Computed values

Crystal	Space group	Method	Result
hexagonal Y2Ru12Si7	P-6	DFT-r2SCAN	interband part of Im ε(ω) at a photon energy of 3 eV 15; interband part of Im ε(ω) at a photon energy of 5 eV 8.4
V3Mo2B6	Cmmm	DFT-r2SCAN	interband part of Im ε(ω) at a photon energy of 0.5 eV 90; interband part of Im ε(ω) at a photon energy of 0.75 eV 51; interband part of Im ε(ω) at a photon energy of 1 eV 38; interband part of Im ε(ω) at a photon energy of 1.25 eV 31; interband part of Im ε(ω) at a photon energy of 1.5 eV 24; interband part of Im ε(ω) at a photon energy of 2 eV 18
orthorhombic Sr4Pd3Zn	Pmm2	DFT-r2SCAN	interband part of Im ε(ω) at a photon energy of 0.5 eV 51; interband part of Im ε(ω) at a photon energy of 0.75 eV 30; interband part of Im ε(ω) at a photon energy of 1 eV 18; interband part of Im ε(ω) at a photon energy of 1.25 eV 15; interband part of Im ε(ω) at a photon energy of 1.5 eV 14; interband part of Im ε(ω) at a photon energy of 2 eV 11
monoclinic Pd3Au2In4	C2/m	DFT-r2SCAN	interband part of Im ε(ω) at a photon energy of 0.5 eV 89; interband part of Im ε(ω) at a photon energy of 0.75 eV 66; interband part of Im ε(ω) at a photon energy of 1 eV 39; interband part of Im ε(ω) at a photon energy of 1.25 eV 27; interband part of Im ε(ω) at a photon energy of 1.5 eV 22; interband part of Im ε(ω) at a photon energy of 2 eV 15